cyclo[CH(SiH3)CHCHCHCH] on Ru/Si-terminated RuSi(110) in the CsCl structure type / detailed balance with unit sticking on optB88-vdW//rev-vdW-DF2 (remark: the same calculation in rev-vdW-DF2 missed its lab check on binding energies) / log10 of the desorption rate constant in s⁻¹ at 200 °C: -3.1 / log10 of the desorption rate constant in s⁻¹ at 300 °C: 0.8 / log10 of the desorption rate constant in s⁻¹ at 400 °C: 3.6
amorphous SiBCN network in which 8% of the atoms are hydrogen (simulation cell Si28B24N54C8H10), one triplet O2 molecule, lowest-energy interstitial site of one cell, centre 2.82 Å from the nearest pristine host atom, shortest contact with the host O···H 2.57 Å / r2SCAN+rVV10 (remark: not checked against measurements; the glass is a bond-switching model; the search can miss sites where the gas takes an electron or reacts) / ΔE_sol (free gas → dissolved state, negative if exothermic): -0.36 eV / ΔZPE of dissolution: 0.01 eV
beta-Si3N4, Mg incorporated on the Si sublattice, most stable geometry for each charge state / HSE06 hybrid DFT (remark: not checked against measurements) / relaxation volume ΔV_rel of the -1 charge state, Fermi energy at the valence band edge: 10.0 Å^3 / relaxation volume at charge -1, Fermi level at the bottom of the conduction band: 7.8 Å^3
pristine Cu(111), reaction C4H9S* + NH3 → BuSH + NH2* at a full inhibitor layer of butanethiol (bound by BuSH → C4H9S* + ½ H2; 6.1 per nm²), 1.48 nm² supercell / r2SCAN+rVV10 / Bader charge of the reacting S atom at the transition state: -0.24 e / Bader charge of the reacting N atom at the transition state: -1.23 e / Bader charge of the reacting H atom at the transition state: 0.20 e
adsorbed Al2 cluster on fully H-capped 4H-SiC(0001) (one Si–H bond per top-layer Si), energetically preferred 3D or upright adsorption geometry / r2SCAN+rVV10 / min. d(Al–Al), intracluster: 2.49 Å / closest contact with a surface H atom: 2.70 Å / sum of the Bader charges of the cluster atoms: 0.04 e / net Hirshfeld spin moment of the cluster: 1.8 Bohr magnetons / adhesion energy from a single-point free-cluster reference at the supported geometry (positive if bound): 0.21 eV
Sn on Ge's site in free-standing monolayer GeS (puckered) / HSE06 hybrid DFT (remark: not checked against measurements) / formation energy when neutral (from α-Sn and diamond-structure Ge): -0.33 eV
clean (100) surface of TiN, WCl5 adsorbed on a full inhibitor layer of acetylacetone (enol) (bound by Hacac → C5H7O2* + ½ H2; 3.4 per nm²), less one molecule per cell,, 1.78 nm² supercell / transition-state theory on optB88-vdW//r2SCAN+rVV10 (remark: not checked against measurements; with estimated vibrations) / Arrhenius Ea for molecular desorption at 400 °C: 2.48 eV / log10[k_des,mol (s⁻¹)] at 250 °C: -4.3 / log10[k_des,mol (s⁻¹)] at 400 °C: 1.0 / log10[k_des,mol (s⁻¹)] at 550 °C: 4.4
polar orthorhombic (Pca21) HfO2 with V on 6.25% of the cation sites and N on 3.12% of the anion sites, 0 GPa, Hf30V2O62N2 quasirandom supercell, single configuration / HSE06 hybrid DFT / mean static relative permittivity at constant strain: 22.6 / clamped static relative permittivity along a (long axis): 19.6 / low-frequency dielectric constant along [010], clamped cell: 23.8 / low-frequency dielectric constant along [001], the polar axis, at constant strain: 24.4
thermal atomic layer deposition of RhSi from RhH(PF3)4 and then SiH2Cl2 on the silicon-terminated RhSi(011) surface (MnP structure, b < a < c), doses: 10 Pa for 2 s then 100 Pa for 10 s, with 5 s purges / a mean-field microkinetic model on rev-vdW-DF2 (worse than guessing on published processes) (remark: this model missed its lab check; growth from the precursor alone may be false; no growth of RhSi; that may be false, as this functional puts deposition too far uphill; not yet steady) / net per-cycle Rh growth at 200 °C: 0.016 atoms/nm² / net per-cycle Si growth at 200 °C: 0.016 atoms/nm² / net per-cycle Rh growth at 300 °C: 0.079 atoms/nm² / net per-cycle Si growth at 300 °C: 0.081 atoms/nm² / net per-cycle Rh growth at 400 °C: 0.097 atoms/nm² / net per-cycle Si growth at 400 °C: 0.12 atoms/nm²
CoSi2 (Fm-3m), free-standing 2.45 nm thick (111) film, 24 atomic layers, both faces Si-terminated and cut 0.77 Å above the next Co layer, 300 K, current along [10-1] / PBEsol on rescaled r2SCAN geometries (remark: not checked against measurements) / ballistic conductance per unit width G/W: 24.4 G₀/nm / ballistic conductance normalised to cross-sectional area: 0.771 ×10¹⁵ S/m² / ballistic conductance per unit area normalised by its bulk value: 0.959 / ratio of electrical conductivity to that of the bulk for a common constant relaxation time: 0.763
imidazole adsorbed on bare monoclinic WO3(001), undissociated, 0.92 molecules/nm² / HSE06-D3//r2SCAN+rVV10 / ΔE_ads (negative means binding): -1.54 eV
amorphous InGaZnO4 generated with a cooling rate of 270 K/ps, O atom (bonded to 2 In and 1 Zn; 2.98 Å from the defect) at an O vacancy holding one H (charge -1; as H on metal; the missing O was bonded to 1 In and 3 Zn; nearest metals In at 1.6 Å, In at 1.8 Å, Zn at 2.0 Å, Zn at 3.6 Å and In at 3.9 Å) / r2SCAN meta-GGA (remark: not checked against measurements; a learned potential made the glass; metals trap two of the electrons, and in HSE06 such forms are almost never as stable as charge +1; includes a lasting rearrangement of the glass; without the cell's charged background, about 0.2 eV higher per unit of positive charge; with the core hole its sign may differ) / O 1s binding energy shift in the initial-state approximation, relative to the O mean in the pristine film: -0.35 eV / O 1s BE shift (initial state only, same atom, defective minus pristine): -0.02 eV